HfO2/SiO2/(001) Si heterostructure, Hf atom (bonded to 6 O at 1.97 to 2.20 Å; 4.9 Å into the amorphous HfO2 from the SiO2/HfO2 interface nearest the channel's upper face) in a stack
functional: HSE06 ΔSCF
remark: atoms' shifts narrowly missed their lab check; one small model of the interface; a final state kept from drawing electrons into an empty level; the frozen core made Hf's shifts 21% too large in test molecules
Hf 4f CLS vs. mean BE inside a-HfO2: 0.06 eV

ordered Hf0.5Zr0.5O2 in Pc, La_Zr-V_O associate, polar orthorhombic phase, Hf and Zr in alternate (001) planes, charge -3, on the O site with 2 Zr at 2.04 to 2.16 Å and 1 Hf at 2.13 Å, atom: Hf with 6 O at 2.05 to 2.51 Å, 2.0 Å from the defect
functional: PBEsol ΔSCF on r2SCAN geometries
remark: such values missed their lab check, which had only other elements; the frozen core may make Hf's shifts 10 to 20% too large
Hf 4f XPS chemical shift relative to the defect-free host: -1.47 eV

amorphous HfO2 on an amorphous Al2O3 substrate, Hf atom (bonded to 6 O at 2.05 to 2.27 Å and 1 F at 2.12 Å; bonded to the added F; 1.5 Å into the amorphous HfO2 from the interface) at an O vacancy with added F (charge +1; 0.1 Å into the amorphous Al2O3 from the interface) in a stack
functional: HSE06 ΔSCF
remark: atoms' shifts narrowly missed their lab check; one small model of the interface; includes a wider rearrangement of the stack; atoms move off their sites; the frozen core made Hf's shifts 21% too large in test molecules
Hf 4f binding energy shift with respect to the same atom without the defect: 0.39 eV